First-principles data

- a-InGaZnO4 model prepared by cooling at 270 K/ps, Ga atom (neighbours O at 1.86, 1.90, 1.95 and 1.99 Å; H at 1.72 Å; nearest metal Ga at 3.00 Å; 1.72 Å from the defect) at an O vacancy holding two H (charge +2; as one H on metal and a hydroxyl; the missing O was bonded to 2 In and 2 Ga; nearest metals Ga at 1.8 Å, In at 2.0 Å, Ga at 2.4 Å, In at 2.6 Å and In at 3.7 Å): HSE06 ΔSCF on r2SCAN geometries (remark: not checked against measurements; a learned potential made the glass; without the cell's charged background, about 0.2 eV higher per unit of positive charge) Ga 2p chemical shift in binding energy, referenced to the average of all Ga sites in the defect-free film 0.37 eV
- quartz (SiO2) (P3221), substitutional Sc on the Si site (Sc_Si), charge 0, spin 1/2, about C1 symmetry, nucleus: Si with 4 O at 1.60 to 1.63 Å, 4.17 Å from the atom with the most spin: hybrid DFT (HSE06) (remark: HSE06, which gave the structure, may spread the hole too far; the isotropic part lacks core polarization) ²⁹Si principal hyperfine coupling constant (smallest in magnitude) 0.54 MHz, intermediate-magnitude principal value of the ²⁹Si hyperfine tensor 1.03 MHz, ²⁹Si HF tensor principal value Aii (largest in magnitude) 1.07 MHz